ωB97M-V/SMD//B3LYP-D4 with no outer waters predicts that the TeO2(HO2)2(OH)2²⁻ ion in water solution (octahedral, singlet, ligand bound by 2 O, protonated at O ×2; ligand, in any protonation state: peroxide) has an intrinsic atomic orbital charge on Te of 2.71 e, a mean intrinsic atomic orbital charge per HO2 ligand of -0.71 e, a mean intrinsic atomic orbital charge per hydroxide ligand of -0.54 e, a mean intrinsic atomic orbital charge per oxo ligand of -1.11 e and an intrinsic atomic orbital charge on the most positive H of 0.399 e.